lone titanium adatom on suspended monolayer 1H-MoTe2 with a molybdenum monovacancy (relaxed adsorbed position, 62 atoms per periodic cell of the sheet) was studied in r2SCAN+rVV10, where its HOMO energy relative to the vacuum level on the atom's side equals -4.44 eV and its LUMO level, with the atom-side vacuum level as zero equals -3.99 eV.